Simulation summary

Li2AlGaTe4 (space group I-4) was studied in DFT (PBEsol), where its orientationally averaged electronic relative permittivity ε_r,∞ equals 6.936 and its n_avg (long-wavelength limit, mean over directions) equals 2.634.
Within DFT (PBEsol), Cs2ClF (space group P4/mmm) is found to have an orientationally averaged electronic relative permittivity ε_r,∞ of 2.413, a n_avg (long-wavelength limit, mean over directions) of 1.553 and an optical birefringence (extraordinary minus ordinary) of -0.004.
Within DFT (PBEsol), AgZnPSO3 (space group P1) is found to have an orientationally averaged electronic relative permittivity ε_r,∞ of 4.030 and a n_avg (long-wavelength limit, mean over directions) of 2.007.
Mg6ZnO7 (space group I4/mmm) was studied in DFT (PBEsol), where its orientationally averaged electronic relative permittivity ε_r,∞ equals 3.445 and its n_avg (long-wavelength limit, mean over directions) equals 1.856.
Within DFT (PBEsol), Mg2AuGaSe4 (space group I-42m) (remark: doubtful) is found to have an orientationally averaged electronic relative permittivity ε_r,∞ of 7.961 and a n_avg (long-wavelength limit, mean over directions) of 2.821.
Within AK13, Mg2Sn2GeO8 (space group C2) is found to have an orientationally averaged electronic relative permittivity ε_r,∞ of 3.110 and a n_avg (long-wavelength limit, mean over directions) of 1.764.
LiAgSb2O4 (space group Pm) was studied in SOGGA, where its orientationally averaged electronic relative permittivity ε_r,∞ equals 5.743 and its n_avg (long-wavelength limit, mean over directions) equals 2.396.
Within N12, GaAl2AsSb2 (space group Cm) (remark: doubtful) is found to have an orientationally averaged electronic relative permittivity ε_r,∞ of 12.53 and a n_avg (long-wavelength limit, mean over directions) of 3.540.
Within DFT (PBEsol), Sc2InGaO6 (space group R-3) is found to have an orientationally averaged electronic relative permittivity ε_r,∞ of 4.436, a n_avg (long-wavelength limit, mean over directions) of 2.106 and an optical birefringence (extraordinary minus ordinary) of -0.140.
Fr3K2AgP2 (space group R-3m) was studied in DFT (PBEsol) (remark: doubtful), where its orientationally averaged electronic relative permittivity ε_r,∞ equals 7.658 and its n_avg (long-wavelength limit, mean over directions) equals 2.767.
When Lu2Si2O7 (C2/m) is measured, the refractive index is 1.74 (Ce-doped). Lu2Si2O7 (space group P43212) was studied in r2SCAN+D3(BJ)-ATM, where its orientationally averaged electronic relative permittivity ε_r,∞ equals 3.289, its n_avg (long-wavelength limit, mean over directions) equals 1.813 and its optical birefringence (extraordinary minus ordinary) equals -0.014.
InGa6P7 (space group R3) was studied in DFT (PBEsol), where its orientationally averaged electronic relative permittivity ε_r,∞ equals 10.79 and its n_avg (long-wavelength limit, mean over directions) equals 3.285.
BaS2O (space group Aea2) was studied in DFT (PBEsol) (remark: doubtful), where its orientationally averaged electronic relative permittivity ε_r,∞ equals 4.729 and its n_avg (long-wavelength limit, mean over directions) equals 2.175.
Within PBEsol+U, Zn3AsPO8 (space group P1) is found to have an orientationally averaged electronic relative permittivity ε_r,∞ of 3.465 and a n_avg (long-wavelength limit, mean over directions) of 1.861.
K4ZnP2 (space group R-3m) was studied in DFT (PBEsol) (remark: doubtful), where its orientationally averaged electronic relative permittivity ε_r,∞ equals 4.733 and its n_avg (long-wavelength limit, mean over directions) equals 2.175.
Within DFT (PBEsol), cubic dilithium sulfide is found to have an orientationally averaged electronic relative permittivity ε_r,∞ of 3.976, a n_avg (long-wavelength limit, mean over directions) of 1.994 and an optical birefringence (extraordinary minus ordinary) of 0.000.
Within DFT (PBEsol), BaPbHf2O6 (space group Imm2) is found to have an orientationally averaged electronic relative permittivity ε_r,∞ of 5.381 and a n_avg (long-wavelength limit, mean over directions) of 2.320.
Within DFT (PBEsol), CdZnS2 (space group P3m1) is found to have an orientationally averaged electronic relative permittivity ε_r,∞ of 6.192 and a n_avg (long-wavelength limit, mean over directions) of 2.488.
Cs4Cu2SbBi (space group Amm2) was studied in N12 (remark: doubtful), where its orientationally averaged electronic relative permittivity ε_r,∞ equals 7.357 and its n_avg (long-wavelength limit, mean over directions) equals 2.712.
Li2SiSe3 (space group Cmc21) was studied in DFT (PBEsol), where its orientationally averaged electronic relative permittivity ε_r,∞ equals 5.308 and its n_avg (long-wavelength limit, mean over directions) equals 2.304.
Cs2NaLaBr2Cl4 (space group I4/mmm) was studied in DFT (PBEsol), where its orientationally averaged electronic relative permittivity ε_r,∞ equals 2.898, its n_avg (long-wavelength limit, mean over directions) equals 1.702 and its optical birefringence (extraordinary minus ordinary) equals 0.017.
Within DFT (PBEsol), AgInHfS3 (space group Cmcm) (remark: doubtful) is found to have an orientationally averaged electronic relative permittivity ε_r,∞ of 13.70 and a n_avg (long-wavelength limit, mean over directions) of 3.701.
Within DFT (PBEsol), RbLiBr2 (space group Immm) is found to have an orientationally averaged electronic relative permittivity ε_r,∞ of 2.815 and a n_avg (long-wavelength limit, mean over directions) of 1.678.
La2YLuO6 (space group P21/c) was studied in DFT (PBEsol), where its orientationally averaged electronic relative permittivity ε_r,∞ equals 4.717 and its n_avg (long-wavelength limit, mean over directions) equals 2.172.
Pb4SnS3Se2 (space group Imm2) was studied in EV93 (remark: doubtful), where its orientationally averaged electronic relative permittivity ε_r,∞ equals 16.00 and its n_avg (long-wavelength limit, mean over directions) equals 4.000.
Within DFT (PBEsol), SrCaY4O8 (space group F-43m) is found to have an orientationally averaged electronic relative permittivity ε_r,∞ of 3.786, a n_avg (long-wavelength limit, mean over directions) of 1.946 and an optical birefringence (extraordinary minus ordinary) of 0.000.
Within DFT (PBEsol), MgBe3Po4 (space group P-43m) (remark: doubtful) is found to have an orientationally averaged electronic relative permittivity ε_r,∞ of 8.928 and a n_avg (long-wavelength limit, mean over directions) of 2.988.
Within DFT (PBEsol), Ca3Y3AsP2S3 (space group Cm) (remark: doubtful) is found to have an orientationally averaged electronic relative permittivity ε_r,∞ of 10.02 and a n_avg (long-wavelength limit, mean over directions) of 3.165.
Within DFT (PBEsol), MgCu2SiS2Se2 (space group Fmm2) (remark: doubtful) is found to have an orientationally averaged electronic relative permittivity ε_r,∞ of 7.636 and a n_avg (long-wavelength limit, mean over directions) of 2.763.
SrInGaO4 (space group Imma) was studied in r2SCAN+D3(BJ)-ATM, where its orientationally averaged electronic relative permittivity ε_r,∞ equals 3.832 and its n_avg (long-wavelength limit, mean over directions) equals 1.958.
Within DFT (PBEsol), BaRa3F8 (space group Pm-3m) is found to have an orientationally averaged electronic relative permittivity ε_r,∞ of 2.440, a n_avg (long-wavelength limit, mean over directions) of 1.562 and an optical birefringence (extraordinary minus ordinary) of 0.000.
Fr3K2AgSbP (space group R3m) was studied in DFT (PBEsol) (remark: doubtful), where its orientationally averaged electronic relative permittivity ε_r,∞ equals 7.886 and its n_avg (long-wavelength limit, mean over directions) equals 2.808.